First-principles data

Formula; Space group; Functional; Result
Fe4Ni7Pt; P-1; r2SCAN; "ħω_p 5.28 eV; r.m.s. Fermi speed 4.05 ×10⁵ m/s; resistivity–mean free path product (ρλ) 11.1 ×10⁻¹⁶ Ω m²; minimum plasma frequency 5.09 eV; maximum plasma energy ħω_p 5.42 eV; ρλ product along the best axis 10.1 ×10⁻¹⁶ Ω m²"
tetragonal YPd₂In₇; I4/mmm; r2SCAN; "principal EFG component V_zz at the Y site -0.40 ×10²¹ V/m²; quadrupole asymmetry parameter for yttrium 0.00; principal EFG component V_zz at the Pd site -1.68 ×10²¹ V/m²; quadrupole asymmetry parameter for palladium 0.00; absolute value of eQV_zz/h at the palladium nucleus 26.8 MHz; highest Pd NQR frequency 8.05 MHz"